First-principles data

At the DD-RSH-CAM level, a Pt$_{In}$ center in zinc-blende InP shows a ZPL energy for hole capture by the -1 charge state of 0.84 eV, a Franck–Condon shift for hole capture at charge -1 of 0.18 eV, a mean phonon energy of the q → q + 1 hole-capture transition with q = -1 of 22 meV, a lower limit of the Huang-Rhys parameter for hole capture at q = -1 of 8.3, a classical activation energy for non-radiative capture of a hole by the defect with charge -1 of 0.59 eV and a luminescence band maximum for radiative capture of a hole by the defect with charge -1 of 0.66 eV.
At the r²SCAN with HSE06 band edges level, a Cu$_{i}$ center in HfO$_4$Zr [P$\bar{1}$] (chemically ordered alloy) (remark: a lower state may be missing) shows a zero-phonon line (ZPL) for electron capture at q = +2 of 3.06 eV, a Franck–Condon relaxation energy on electron trapping by the +2 charge state of 1.35 eV, an average phonon energy for electron capture in charge state +2 of 54 meV, a classical activation energy for non-radiative electron capture by a centre of charge +2 of 0.55 eV and an emission FWHM at room temperature for electron capture in charge state +2 of 0.72 eV.
According to DD-RSH-CAM, a Pb$_{Mg}$ center in rock-salt MgO (remark: a charge may not be stable) has a ZPL energy for hole capture by the +1 charge state of 4.45 eV, a Franck–Condon shift for hole capture at charge +1 of 1.53 eV, a mean phonon energy of the q → q + 1 hole-capture transition with q = +1 of 78 meV, a lower limit of the Huang-Rhys parameter for hole capture at q = +1 of 19.6, a classical activation energy for non-radiative capture of a hole by the defect with charge +1 of 1.40 eV and a luminescence band maximum for radiative capture of a hole by the defect with charge +1 of 2.93 eV.
According to DD-RSH-CAM, a N$_{i}$ center in zinc-blende AsGa (remark: a lower state may be missing; this method missed its lab check on levels) has a zero-phonon line (ZPL) for electron capture at q = 0 of 0.70 eV, a Franck–Condon relaxation energy on electron trapping by the 0 charge state of 0.47 eV, an average phonon energy for electron capture in charge state 0 of 32 meV, a Huang–Rhys factor (lower bound) for electron capture in the 0 charge state of 14.6 and a classical activation energy for non-radiative electron capture by a centre of charge 0 of 0.03 eV.
At the DD-RSH-CAM level, a K$_{Hf}$ center in o-HfO$_2$ [Pca2$_1$] (remark: a charge may not be stable) shows a zero-phonon line (ZPL) for electron capture at q = -2 of 4.68 eV, a Franck–Condon relaxation energy on electron trapping by the -2 charge state of 1.73 eV, an average phonon energy for electron capture in charge state -2 of 63 meV, a Huang–Rhys factor (lower bound) for electron capture in the -2 charge state of 27.5, a classical activation energy for non-radiative electron capture by a centre of charge -2 of 1.26 eV and an emission maximum assuming radiative electron capture by a center of charge -2 of 2.95 eV.
At the r²SCAN with HSE06 band edges level, a Mo$_{i}$ center in zinc-blende AlAs [F$\bar{4}$3m] (remark: a lower state may be missing) shows a zero-phonon line (ZPL) for electron capture at q = +1 of 1.05 eV, a Franck–Condon relaxation energy on electron trapping by the +1 charge state of 0.17 eV, an average phonon energy for electron capture in charge state +1 of 41 meV, a Huang–Rhys factor (lower bound) for electron capture in the +1 charge state of 4.3, a classical activation energy for non-radiative electron capture by a centre of charge +1 of 1.10 eV and an emission FWHM at room temperature for electron capture in charge state +1 of 0.24 eV.
According to hybrid DFT (HSE06), a Gd$_{Si}$ center in beta-N$_4$Si$_3$ (remark: not checked against measurements) has a zero-phonon line (ZPL) for electron capture at q = 0 of 4.64 eV, a Franck–Condon relaxation energy on electron trapping by the 0 charge state of 1.66 eV, an emission maximum assuming radiative electron capture by a center of charge 0 of 2.97 eV and an emission FWHM at room temperature for electron capture in charge state 0 of 0.87 eV.
According to DD-RSH-CAM, a Zr$_{C}$ center in cubic diamond (C) has a zero-phonon line (ZPL) for electron capture at q = +1 of 4.91 eV, a Franck–Condon relaxation energy on electron trapping by the +1 charge state of 0.35 eV, an average phonon energy for electron capture in charge state +1 of 92 meV, a Huang–Rhys factor (lower bound) for electron capture in the +1 charge state of 3.8, a classical activation energy for non-radiative electron capture by a centre of charge +1 of 14.83 eV and an emission maximum assuming radiative electron capture by a center of charge +1 of 4.56 eV.